1. monoclinic LiScZrCoCu2Al3 (Pm): LDA (remark: doubtful: it includes the strain energy of another functional's geometry) E_f -0.35 eV atom⁻¹
2. monoclinic In2Ga4Te3Se3 (Cm), ultrathin sheet, layer count 1: LDA (remark: doubtful: it includes the strain energy of another functional's geometry) E_f -0.35 eV atom⁻¹
3. triclinic Sr6Al3GaAs8 (P1): PBEsol E_f -0.94 eV atom⁻¹
4. orthorhombic KRbTiBrCl5 (Imm2): SOGGA E_f -1.79 eV atom⁻¹
5. hexagonal Sc4GaC2Bi (P-6m2): PBEsol E_f -0.65 eV atom⁻¹
6. rhombohedral Sc4PtNi2Au (R-3m): r²SCAN+rVV10 (remark: doubtful: it includes the strain energy of another functional's geometry) E_f -0.77 eV atom⁻¹
7. monoclinic Rb4CaCdSn2 (C2/m): optB88-vdW E_f -0.30 eV atom⁻¹
8. monoclinic Cs4Li4Se3S (Cm): PET-MAD-S 1.6 (machine-learned potential) E_f -1.22 eV atom⁻¹